Cu8Ag (P-31m) by DFT (r2SCAN) → lattice constant a 4.481 Å, unit-cell parameter c 6.296 Å, volumetric mass density 9.346 g/cm3, mean NN distance 2.517 Å, closest interatomic contact involving silver 2.587 Å
LaClAt2 (R3m), biaxially strained by +1% in the (0001) plane by HSE06+D3 → lattice constant a 4.913 Å, unit-cell parameter c 23.10 Å, volumetric mass density 6.133 g/cm3, mean NN distance 3.199 Å, shortest center-to-vertex distance in the Cl coordination polyhedron 2.836 Å, longest Cl bond length in the first coordination shell 2.836 Å
Mo8Cu (I4/mmm), +0.5% [110] uniaxial strain by DFT (r2SCAN) → lattice constant a 9.364 Å, unit-cell parameter c 3.144 Å, volumetric mass density 10.02 g/cm3, mean NN distance 2.688 Å, shortest center-to-vertex distance in the Cu coordination polyhedron 2.711 Å, longest Cu bond length in the first coordination shell 2.721 Å
VCoO4 (Cmmm), biaxially strained by -1% in the (100) plane by DFT (r2SCAN) → lattice constant a 6.191 Å, b-axis length 6.184 Å, unit-cell parameter c 2.800 Å, volumetric mass density 5.386 g/cm3, mean NN distance 1.861 Å, shortest center-to-vertex distance in the O coordination polyhedron 1.858 Å
ZnAu5Ag4 (P2/m), +0.5% [100] uniaxial strain by DFT (r2SCAN) → lattice constant a 7.184 Å, b-axis length 2.892 Å, unit-cell parameter c 8.441 Å, volumetric mass density 14.39 g/cm3, mean NN distance 2.797 Å, shortest center-to-vertex distance in the Ag coordination polyhedron 2.855 Å
In2GaTe2S (P4mm), at 4 GPa by r2SCAN+D3(BJ) → lattice constant a 3.595 Å, unit-cell parameter c 11.98 Å, volumetric mass density 6.291 g/cm3, mean NN distance 2.794 Å, shortest center-to-vertex distance in the Te coordination polyhedron 2.771 Å, longest Te bond length in the first coordination shell 3.049 Å
Hg2CdS2Se (Cmc2_1) by hybrid DFT (HSE06) → lattice constant a 12.74 Å, b-axis length 7.353 Å, unit-cell parameter c 6.929 Å, volumetric mass density 6.721 g/cm3, mean NN distance 2.576 Å
ordered In0.5Ga0.5P0.5Sb0.5 (R3m), -1.5% [11-20] uniaxial strain by DFT (r2SCAN) → lattice constant a 4.240 Å, unit-cell parameter c 42.33 Å, volumetric mass density 5.151 g/cm3, mean NN distance 2.551 Å, shortest center-to-vertex distance in the Sb coordination polyhedron 2.652 Å, longest Sb bond length in the first coordination shell 2.784 Å
Nb2Ru5Al (Pmmm) by DFT (r2SCAN) → lattice constant a 3.538 Å, b-axis length 4.051 Å, unit-cell parameter c 8.198 Å, volumetric mass density 10.15 g/cm3, mean NN distance 2.669 Å
HgZn3S4 (P3m1), +2% biaxial strain in the (0001) plane by DFT (r2SCAN) → lattice constant a 3.960 Å, unit-cell parameter c 12.72 Å, volumetric mass density 5.047 g/cm3, mean NN distance 2.363 Å, shortest center-to-vertex distance in the S coordination polyhedron 2.321 Å, longest S bond length in the first coordination shell 2.532 Å
Sb4MnSe8 (R-3m), biaxially strained by +2.4% in the (0001) plane by DFT-PBEsol → lattice constant a 7.970 Å, unit-cell parameter c 18.11 Å, volumetric mass density 5.869 g/cm3, mean NN distance 2.710 Å, shortest center-to-vertex distance in the Sb coordination polyhedron 2.818 Å, longest Sb bond length in the first coordination shell 2.905 Å
pyrite PdSe2 by DFT-PBEsol → lattice constant a 6.155 Å, volumetric mass density 7.530 g/cm3, mean NN distance 2.488 Å, shortest center-to-vertex distance in the Pd coordination polyhedron 2.573 Å, longest Pd bond length in the first coordination shell 2.573 Å; vs measured: PdSe2 (distorted pyrite-type orthorhombic, Pbca): density 6.77 g/cm³
elpasolite YNaCs2Br6 (Fm-3m) by DFT-PBEsol → lattice constant a 11.22 Å, volumetric mass density 4.029 g/cm3, mean NN distance 3.006 Å, shortest center-to-vertex distance in the Cs coordination polyhedron 3.968 Å, longest Cs bond length in the first coordination shell 3.968 Å; vs measured: a = 11.301 Å (elpasolite (cubic K2NaAlF6 type), powder X-ray diffraction); YNaCs2Br6 (Fm-3m): density 3.9 g/cm³ (Ce-doped)
HgEu3STe3 (R3m), biaxially strained by +3% in the (11-20) plane by DFT-PBEsol → lattice constant a 4.407 Å, unit-cell parameter c 44.50 Å, volumetric mass density 7.337 g/cm3, mean NN distance 3.038 Å, shortest center-to-vertex distance in the Hg coordination polyhedron 3.024 Å, longest Hg bond length in the first coordination shell 3.321 Å
AgCuSe6 (C2/m), +2% biaxial strain in the (100) plane by r2SCAN+rVV10 → lattice constant a 14.30 Å, b-axis length 3.833 Å, unit-cell parameter c 7.365 Å, volumetric mass density 5.378 g/cm3, mean NN distance 2.386 Å, shortest center-to-vertex distance in the Ag coordination polyhedron 2.627 Å
Ru2BaAsP (I4mm) by DFT (r2SCAN) → lattice constant a 4.090 Å, unit-cell parameter c 12.37 Å, volumetric mass density 7.148 g/cm3, mean NN distance 2.559 Å
Hg2ZnSeTe2 (P3m1) by DFT (r2SCAN) → lattice constant a 4.437 Å, unit-cell parameter c 10.98 Å, volumetric mass density 7.102 g/cm3, mean NN distance 2.696 Å, shortest center-to-vertex distance in the Hg coordination polyhedron 2.667 Å, longest Hg bond length in the first coordination shell 2.801 Å
CoMn2Ge (P4/mmm), biaxially strained by -1.5% in the (001) plane by DFT-PBEsol → lattice constant a 3.522 Å, unit-cell parameter c 3.672 Å, volumetric mass density 8.803 g/cm3, mean NN distance 2.490 Å, shortest center-to-vertex distance in the Co coordination polyhedron 2.490 Å, longest Co bond length in the first coordination shell 2.544 Å
Li2O (Pnma) by hybrid DFT (HSE06) → lattice constant a 5.045 Å, b-axis length 3.085 Å, unit-cell parameter c 5.811 Å, volumetric mass density 2.194 g/cm3, mean NN distance 1.938 Å, shortest center-to-vertex distance in the Li coordination polyhedron 1.937 Å; vs measured: Li2O (Fm-3m): density 2010 kg/m³ (298 K, theoretical density)
Cu2Sc3Si4 (C2/m) by DFT (r2SCAN) → lattice constant a 9.892 Å, b-axis length 3.970 Å, unit-cell parameter c 7.670 Å, volumetric mass density 4.337 g/cm3, mean NN distance 2.464 Å, lattice angle β of the conventional cell 107.9 °
Al5Cu4Mn (P4/mmm) by DFT-PBEsol → lattice constant a 2.966 Å, unit-cell parameter c 14.48 Å, volumetric mass density 5.787 g/cm3, mean NN distance 2.529 Å, shortest center-to-vertex distance in the Cu coordination polyhedron 2.542 Å, longest Cu bond length in the first coordination shell 2.966 Å
Zn4Cu3Mn (P4/mmm) by DFT-PBEsol → lattice constant a 2.699 Å, unit-cell parameter c 13.65 Å, volumetric mass density 8.469 g/cm3, mean NN distance 2.555 Å, shortest center-to-vertex distance in the Zn coordination polyhedron 2.549 Å, longest Zn bond length in the first coordination shell 2.699 Å
Na2TlNbO4 (I-42m), -1% biaxial strain in the (110) plane by hybrid DFT (HSE06) → lattice constant a 5.873 Å, unit-cell parameter c 7.803 Å, volumetric mass density 5.027 g/cm3, mean NN distance 2.088 Å, shortest center-to-vertex distance in the Tl coordination polyhedron 2.821 Å, longest Tl bond length in the first coordination shell 3.266 Å
MgCd2Hg2Te5 (I-4m2), +1% uniaxial strain along [001] by hybrid DFT (HSE06) → lattice constant a 4.614 Å, unit-cell parameter c 32.97 Å, volumetric mass density 6.097 g/cm3, mean NN distance 2.830 Å, shortest center-to-vertex distance in the Te coordination polyhedron 2.802 Å, longest Te bond length in the first coordination shell 2.847 Å